Calculated properties

LAK on r2SCAN geometries predicts that a Ga atom (bonded to 4 O; 3.86 Å from the defect) at interstitial H (charge -1; as H on metal; nearest metals Zn at 1.7 Å, In at 1.8 Å, Ga at 2.9 Å, Zn at 3.0 Å and In at 3.2 Å) in amorphous form of InGaZnO4 (remark: such values missed their lab check; a learned potential made the glass; usually not the lowest form at this charge; includes a lasting rearrangement of the glass) has a quadrupole coupling C_Q of ⁷¹Ga of -19.4 MHz.